[r²SCAN+rVV10] initially bare amorphous HfO2, after adsorbing 7.5 HF per nm², 1.20 nm² cell (remark: a rebuilt layer, which a real surface needn't reach; from a provisional projection; one patch of a glass that a learned potential made): mean ICOHP of the intact back bonds to O before the modification (lifted surface Hf bonded to 4 F of the added atoms) = -6.46 eV, mean ICOHP of the intact back bonds to O after the modification (lifted surface Hf bonded to 4 F of the added atoms) = -3.69 eV
[B3LYP-D4/C-PCM with 12 explicit outer waters] aqueous [B(C3H2O4)(OH)2]⁻, tetrahedral, singlet, ligand bound by 2 carboxyl O; ligand, in any protonation state: malonate: mean bond length from B to the ligand's carboxyl O = 1.527 Å, mean bond length from B to hydroxide = 1.427 Å, number of hydrogen bonds donated to the outer waters = 2, number of hydrogen bonds accepted from the outer waters = 6
[ωB97M-V/SMD//B3LYP-D4] the aqueous cleavage of the Si-Ge bond of SiH2(GeH3)-GeH3 (a cluster model of SiGe) by water, 3 further explicit waters, in pure water, associative path (remark: this method missed its lab check; ωB97M-V's barriers for Ge and SiGe are far above those from measured etch rates): Gibbs energy barrier at 25 °C (largest rise from the reactants or any minimum reached first) = 115.2 kJ/mol, log10 of the Eyring rate per bond in s⁻¹ (25 °C, in pure water) = -7.4
[RPBE//rev-vdW-DF2] Ru(CH3C(O)CC(CH3)O)(acac) adsorbed on Al-terminated RuAl(100), acac: acetylacetonate (remark: the same calculation in rev-vdW-DF2 missed its lab check): formation energy (against Ru(s), CH4(g), H2O(g) and H2(g)) = 10.36 eV
[ωB97M-V/SMD//B3LYP-D4] third intermediate in the aqueous cleavage of the Si-N bond of Si(NH2)2(OH)-NHSiH3 (a cluster model of silicon nitride) by two HF, 3 further explicit waters, etchant at 1 mol/L, its parts already together, associative path; at this point: adduct: Si-N Wiberg bond order (bond to the leaving group) = 0.65, intrinsic atomic orbital charge on the central Si = 1.84 e, intrinsic atomic orbital charge on the leaving N = -1.20 e
[rev-vdW-DF2//r²SCAN+rVV10] bare Mo(110), reaction [C2H5O]* + Mo(NtBu)2(NMe2)2 → NMe2* + [C2H5O]Mo(NtBu)2(NMe2) (Mo(NtBu)2(NMe2)2 = bis(tert-butylimido)bis(dimethylamido)molybdenum) at a full inhibitor layer of ethanol (bound by EtOH → C2H5O* + ½ H2; 5.9 per nm²), 1.54 nm² cell (remark: not checked against measurements): reaction energy (from the separated reactants to the adsorbed products) = 0.53 eV
[r²SCAN-D4//PBE0-D3(BJ)] gas-phase reaction Al(Me-amd)(CH3)2 → Al(CH3NC(CH2)NCH3)(CH3) + CH4, Me-amd: N,N'-dimethylacetamidinate (remark: not checked against measurements): reaction enthalpy at 298 K = 137.3 kJ/mol
[r²SCAN+rVV10] clean GaN(0001) 2x2, Ga adatom model, neutral B atom on Ga's site, 1.05 nm² slab cell: Bader charge of the B atom (in an adatom's place) = -0.40 e, Bader charge of the B atom (in the top atomic layer (a site that bears an adatom)) = 2.15 e, Bader charge of the B atom (in the top atomic layer (a threefold site)) = 2.25 e, Bader charge of the B atom (in the third atomic layer) = 2.21 e, Bader charge of the B atom (in the fifth atomic layer) = 2.20 e
[r²SCAN on HSE06 geometries] 4H-carborundum (No. 186), complex of an O interstitial defect and a F interstitial defect, 4H polytype, charge 0, spin 1/2, about Cs symmetry, nucleus: Si with 4 C at 1.88 to 1.91 Å, 4.6 Å from the atom with the most spin (remark: this charge is never the stable one; the isotropic part lacks core polarization): isotropic ²⁹Si hyperfine coupling a = -30.0 MHz, axial ²⁹Si hyperfine coupling b (A∥ = a + 2b) = -4.86 MHz
[GGA-PBEsol] single Ru adatom on the Cu(100) surface whose outermost layer is one-quarter Mn (remark: the same calculation in r2SCAN+rVV10 missed its lab check on metal adatoms; functionals disagree on its spin; the added element's arrangement is assumed): adsorption energy from the free atom (negative if bound) = -5.250 eV
[r²SCAN ΔSCF on r²SCAN+rVV10 geometries] clean α-Al2O3(0001) surface, surface Al atom (bonded to 5 O; 0.7 Å below the adsorbate-free surface's top heavy atom) beside reacted SiH2 (split into Si (on O) and 2 × H (on Al)), surface coverage 0.73 nm⁻² (remark: its lab check passed, but had no case like this; its calibration, in a metal, may not carry over; other products may be lower): core-level Al 2p3/2 binding energy (from the vacuum level of the adsorbate-free surface, calibrated to one measured line) = 78.77 eV
[ωB97M-V//ωB97X-D3(BJ)] gas-phase ion-pair formation e⁻ + SiMe(OMe)3 → SiMe(OMe)2⁺ + OCH3⁻ + e⁻ (remark: not checked against measurements): thermochemical threshold energy at 0 K = 9.62 eV
[scalar-relativistic r²SCAN] isolated Zn⁰–Sr⁰ atom pair, energies in the center-of-mass system, classical scattering by the repulsive branch of the lowest state identified (remark: not checked against measurements): momentum-transfer cross section (at 100 eV) = 4.08 Å², momentum-transfer cross section (at 300 eV) = 2.48 Å², momentum-transfer cross section (at 1000 eV) = 1.39 Å², momentum-transfer cross section (at 3000 eV) = 0.730 Å²
[scalar-relativistic LDA] isolated B⁰–As⁰ atom pair, lowest state found, referenced to the free atoms (remark: not checked against measurements): interaction energy (1.4 Å apart) = -0.514 eV, interaction energy (1.5 Å apart) = -2.389 eV, interaction energy (1.6 Å apart) = -3.359 eV
[r²SCAN+rVV10] TaF5 on p(2×2)-O/Ru(0001), 0.25 ML O in hcp hollows, undissociated, 0.99 molecules/nm²: deformation energy of the surface = 0.25 eV, deformation energy of the adsorbate = 0.93 eV, interaction energy of the deformed adsorbate and surface = -2.85 eV, nonlocal dispersion term of the adsorption energy = -0.44 eV, zero-point energy change on adsorption = 0.01 eV, highest harmonic wavenumber of the adsorbate = 719 cm-1
[RPBE//r²SCAN+rVV10] (0001) face of beta-Si3N4 carrying 6.0 NH2 and 6.0 NH groups per square nanometer, etch step (*N)2(*NH)SnF + HF(g) → (*N)2SnF2···*NH2 (HF adding across the Sn-N back bond (to *NH); Sn in place of the reacting Si atom), periodic slab with a lateral area of 1.50 nm² (remark: r2SCAN+rVV10 missed its lab check on barriers; the saddle may be that of another motion): activation barrier (from the adsorbed state) = 0.81 eV, transition-state energy (relative to the separated reactants) = 0.36 eV, reverse barrier = 0.97 eV
[r²SCAN + Boltzmann transport with a constant relaxation time] BaPd5 (No. 191), at the r2SCAN equilibrium geometry (remark: this method missed its lab check on Hall coefficients for a constant mean free path; a component's sign depends on the scattering that is assumed): ordinary weak-field Hall coefficient at 295 K (negative if electron-like) (field along a) = -0.972 ×10⁻¹⁰ m³/C, ordinary weak-field Hall coefficient at 295 K (negative if electron-like) (field along c) = 1.83 ×10⁻¹⁰ m³/C, ordinary weak-field Hall coefficient at 295 K (negative if electron-like) (averaged over directions) = -0.037 ×10⁻¹⁰ m³/C
[scalar-relativistic LDA] isolated Hf⁰–Bi⁰ atom pair, head-on impact, CM-frame energies, lowest electronic state obtained (remark: not checked against measurements; lacks spin-orbit coupling, which matters here): distance of closest approach (at 1 eV) = 2.021 Å, distance of closest approach (at 3 eV) = 1.952 Å, distance of closest approach (at 10 eV) = 1.798 Å, distance of closest approach (at 30 eV) = 1.574 Å, distance of closest approach (at 100 eV) = 1.288 Å
[r²SCAN] interstitial Sr atom in fluorinated silicate glass (SiOF) containing 7% F, EF = (E_VBM + E_CBM)/2 (remark: not checked against measurements; the glass is a bond-switching model): most stable charge state = 2 e
[r²SCAN-D4//PBE0-D3(BJ)] gas-phase reaction Rh(hfac)(chd) + NH3 → Rh(NH2)(chd) + Hhfac, chd: 1,3-cyclohexadiene, hfac: hexafluoroacetylacetonato (remark: not checked against measurements): reaction enthalpy at 298 K = 162.3 kJ/mol
[r²SCAN-D4/SMD//B3LYP-D4] conversion of HCl and Si(OH)3(OSiF3) to SiF3Cl and Si(OH)4 in an aqueous medium, undissociated species, c = 1 mol/L, pure H2O as implicit solvent only (remark: checked against only a few measurements): Gibbs energy of reaction at 25 °C = 30.8 kJ/mol
[HSE] oxygen vacancy (V_O) close to the interface between amorphous HfO2 and amorphous InGa3Zn2O8, site in the amorphous HfO2 film, 2.0 Å off interface 2, CN = 3 (Hf) (remark: one site in one model; one charge is only metastable; a charge may be bound only by the small cell; this method missed its lab check): transition level above valence band of amorphous InGa3Zn2O8 (+1/0) = 3.83 eV, transition level below conduction band of amorphous InGa3Zn2O8 (+1/0) = -0.97 eV, transition level above valence band of amorphous HfO2 (+1/0) = 3.75 eV, transition level below conduction band of amorphous HfO2 (+1/0) = 1.80 eV
[ωB97X-D3(BJ)] gaseous IrH(CO), name: carbonylhydridoiridium: Ir-H distance = 1.536 Å, Ir-C distance = 1.765 Å, C-Ir-H angle = 87 degrees
[transition-state theory on HSE06-D3(BJ)//r²SCAN+rVV10] NH2/NH3-terminated AlN(0001), with NH2 on 3/4 and NH3 on 1/4 of the topmost Al atoms, bis(acetylacetonato)dicarbonylruthenium adsorbed, 1.00 nm² supercell, gas pressure 10 Pa (remark: not checked against measurements; crowded by its periodic images; the polar slab has an unscreened field): log10 of the equilibrium fractional coverage by the intact molecule, ignoring reactions (250 °C) = -8.5
[r²SCAN with semicore states] In-Ga-Zn oxide (amorphous, 1:1:2 metal atomic ratio), Zn atom (bonded to 3 O at 1.85 to 1.99 Å), quenched sample no. 2, free of defects (remark: such values missed their lab check; a learned potential made the glass): quadrupole coupling C_Q of ⁶⁷Zn = 54.8 MHz
[GGA-PBEsol] layered hexagonal GaN co-doped with 8.33 cat% Zn and 4.17 cat% Ta, held flat, stress-free, Ga42Zn4Ta2N48 SQS supercell, one configuration (remark: not checked against measurements): lattice constant a = 3.320 Å, lattice constant c = 4.744 Å
[r²SCAN+rVV10] structurally rearranged OH-functionalized amorphous InGaZnO4 that has adsorbed 0.9 HF molecules per square nanometer, lateral cell area of 1.16 nm² (remark: from a provisional projection; one patch of a glass that a learned potential made): mean ICOHP of the intact back bonds to Ga before the modification (surface O bonded to 1 H of the added atoms) = -7.04 eV, mean ICOHP of the intact back bonds to Ga after the modification (surface O bonded to 1 H of the added atoms) = -4.93 eV
[PBE0-D3(BJ)/SMD//B3LYP-D4 with no outer waters] formation of [As(C2H4NO2)(OH)2] and H2O from [As(OH)3] and C2H5NO2 in aqueous solution, ligand, in any protonation state: glycinate (remark: not checked against measurements, and ωB97M-V/SMD's mean absolute error on binding constants is 8.1 log units): log10 of the equilibrium constant at 25 °C = -5.9
[r²SCAN on r²SCAN+rVV10 geometries] α-cristobalite SiO2(101) with 4.9 single silanols per nm², O atom (in C3H11HfO6Ti; bonded to H and Hf; one of 2 alike) of the adsorbed product of the step Hf-O-H* + Ti(OMe)4 → Hf-O-Ti(OMe)3* + MeOH (earlier: HfCl4 binds at O-H and loses Cl as HCl, then H2O replaces the grafted group's Cl with OH, releasing HCl (three times)), coverage 0.61 per nm² (remark: the product may have lower forms): Bader charge of O (ground state) = -1.29 e, Bader charge of O (with the core hole, counting its charge) = -0.77 e, adsorbate's gain of Bader electrons with the core hole (which overstates the charge transfer) = 0.13, range of the initial-state O 1s shifts over the like atoms (highest less lowest) = 0.16 eV
[transition-state theory on rev-vdW-DF2//r²SCAN+rVV10] Si(100)-(2×1):H with one H per dimer atom, BCl3 adsorbed, 1.18 nm² supercell, gas pressure 10 Pa (remark: not checked against measurements): log10 of the equilibrium fractional coverage by the intact molecule, ignoring reactions (250 °C) = -9.6
[r²SCAN+rVV10 with PBEsol's Born charges and ε∞] 8-formula-unit SrTiO3 perovskite supercell with 4 Ca substituted for Sr, one quasi-random cell, (001) film at -1% biaxial strain, space group Pm, pseudocubic axes a ≤ b, single domain at 0 K and fixed strain (remark: this method missed its lab check; the perovskite cell's tilts and polarity may come from its cation order; for one orientation of the dopants; seems to include a switch that may be irreversible; the cell is polar, so this may be a frozen ferroelectric's response; omits the quantum motion that keeps real SrTiO3 non-polar): permittivity between fields of ±1 MV/cm (normal to the film) = 334, polarization induced by 1 MV/cm (normal to the film, in the stiffer sense) = 5.16 μC/cm², energy density stored at 1 MV/cm (normal to the film, in the stiffer sense) = 2.42 J/cm³
[r²SCAN-D4//ωB97X-D3(BJ)] the gas-phase ion-pair formation e⁻ + InMe(iPr) → InMe⁻ + iPr⁺ + e⁻ (remark: not checked against measurements): thermochemical threshold energy at 0 K = 7.79 eV